Computed values

r²SCAN gives an In atom (neighbours O at 2.08, 2.17, 2.18, 2.19 and 2.22 Å; nearest metal Zn at 2.92 Å; 2.35 Å from the defect) at an O vacancy (charge +1; the missing O was bonded to 2 In, 1 Ga and 1 Zn; nearest metals Ga at 1.7 Å, In at 2.4 Å, Zn at 2.6 Å, In at 2.8 Å and Zn at 3.2 Å) in InGaZnO4 (amorphous) (remark: a learned potential made the glass; this form is never the stable one in HSE06) an integrated s spin density within the atom's PAW sphere of 0.017 electrons, a p-orbital spin population in the atom's PAW sphere of 0.015 electrons and a d spin density integrated over the atom's PAW sphere of 0.006 electrons.